Computed values

According to r2SCAN, ZrO<sub>2</sub>:B (Pca2₁, 6.25% cation-site substitution, 1.56% of O sites vacant for charge balance) (zero stress, one Zr<sub>30</sub>B<sub>2</sub>O<sub>63</sub> special quasirandom structure (SQS)) has a mean strain-clamped static permittivity, electronic plus ionic of 24.4, a clamped static relative permittivity along a (long axis) of 21.0, a strain-clamped static dielectric constant ε<sub>bb</sub> of 24.9 and a static relative permittivity ε<sub>r</sub> along the polar c-axis at constant strain of 27.1.
At the LDA level, vacancy-compensated Sr-doped ZrO<sub>2</sub> (monoclinic, P21/c) with 3.12% Sr on cation sites and 1.56% vacancies on O sites (in-plane cell vectors of the polar phase's (001) plane scaled by +2% biaxial strain, own orientation of lowest energy, one special quasi-random Zr<sub>31</sub>SrO<sub>63</sub> cell) (remark: not checked against measurements) shows a mean strain-clamped static permittivity, electronic plus ionic of 19.3, a static relative permittivity perpendicular to the film, strain fixed, long and twofold axes in-plane of 21.8, an average high-frequency dielectric constant ε<sub>∞</sub> of 5.20, a lowest principal clamped static permittivity ε^S of 16.4, a middle eigenvalue of the static dielectric tensor at fixed strain of 19.8 and a largest principal low-frequency dielectric constant, clamped (fixed strain) of 21.8.
At the r2SCAN+rVV10 with PBEsol's Born charges and ε∞ level, a SrTiO<sub>3</sub>/LaAlO<sub>3</sub> superlattice (perovskite structure, (001) orientation) (1 and 1 cation planes in turn, stress-free, space group P4bm, pseudocubic axes a ≤ b, single domain at 0 K and fixed strain) (remark: this method missed its lab check; omits the quantum motion that keeps real SrTiO3 non-polar) shows a mean zero-frequency dielectric permittivity ε(0) of 54.0, an ε<sub>⊥</sub>(ω = 0) normal to the layers of 26.7, a static dielectric constant ε<sub>0</sub> in the a direction of 67.6, a static dielectric constant along b of 67.6 and a total (ionic + electronic) dielectric constant in the c direction of 26.7.
At the PBEsol level, monoclinic (P21/c) Hf0.5Zr0.5O2 with Si on 6.25% of the cation sites (clamped to the polar phase's (001) plane at -3% biaxial strain, in its own lowest orientation, one quasi-random Hf15Zr15Si2O64 cell) (remark: not checked against measurements; the monoclinic phase is strongly distorted) shows a mean strain-clamped static permittivity, electronic plus ionic of 19.9, an out-of-plane static dielectric constant (constant strain, long axis parallel to the film normal, twofold axis perpendicular to it) of 18.1, an average high-frequency dielectric constant ε<sub>∞</sub> of 5.06, a lowest principal clamped static permittivity ε^S of 17.0, a middle eigenvalue of the static dielectric tensor at fixed strain of 18.7 and a largest principal low-frequency dielectric constant, clamped (fixed strain) of 23.9.
According to r2SCAN, monoclinic (P21/c) HfO2 with Y on 6.25% of the cation sites and F on 3.12% of the anion sites (stress-free, one quasi-random Hf30Y2O62F2 cell) has a mean strain-clamped static permittivity, electronic plus ionic of 17.4, a lowest principal clamped static permittivity ε^S of 14.5, a middle eigenvalue of the static dielectric tensor at fixed strain of 18.1 and a largest principal low-frequency dielectric constant, clamped (fixed strain) of 19.5.
At the r2SCAN+rVV10 level, HfO<sub>2</sub>:Lu (Pca2₁, 6.25% cation-site substitution, 1.56% of O sites vacant for charge balance) ((001) film, 0% biaxial strain, one Hf<sub>30</sub>Lu<sub>2</sub>O<sub>63</sub> SQS) (remark: not checked against measurements) shows a mean strain-clamped static permittivity, electronic plus ionic of 20.7, an ε<sub>zz</sub>^S (static, z along the film normal) of 21.6, an average high-frequency dielectric constant ε<sub>∞</sub> of 4.67, a clamped static relative permittivity along a (long axis) of 18.5, a strain-clamped static dielectric constant ε<sub>bb</sub> of 22.1 and a static relative permittivity ε<sub>r</sub> along the polar c-axis at constant strain of 21.6.
According to PBEsol, cation–anion codoped Pca2₁ Hf<sub>0.5</sub>Zr<sub>0.5</sub>O<sub>2</sub> (Nb on 6.25% of cation sites, N on 3.12% of anion sites) (zero stress, one Hf<sub>15</sub>Zr<sub>15</sub>Nb<sub>2</sub>O<sub>62</sub>N<sub>2</sub> special quasirandom structure (SQS)) has a mean strain-clamped static permittivity, electronic plus ionic of 25.6, a clamped static relative permittivity along a (long axis) of 21.8, a strain-clamped static dielectric constant ε<sub>bb</sub> of 28.1 and a static relative permittivity ε<sub>r</sub> along the polar c-axis at constant strain of 26.8.
According to PBEsol, Hf-alloyed SrTiO<sub>3</sub> perovskite with 1 Hf on the Ti sublattice per 4 formula units (+2% biaxially strained (110) layer, P1 symmetry, pseudocubic setting with a ≤ b, single domain, fixed cell at 0 K) (remark: the same calculation in r2SCAN+rVV10 missed its lab check; a very soft mode makes the permittivity uncertain normal to the film; for one orientation of the dopants; the cell is polar, so this may be a frozen ferroelectric's response; omits the quantum motion that keeps real SrTiO3 non-polar) has a mean zero-frequency dielectric permittivity ε(0) of 71.0, an out-of-plane ε(0) of 78.9, a static dielectric constant ε<sub>0</sub> in the a direction of 94.0, a static dielectric constant along b of 70.2 and a total (ionic + electronic) dielectric constant in the c direction of 48.8.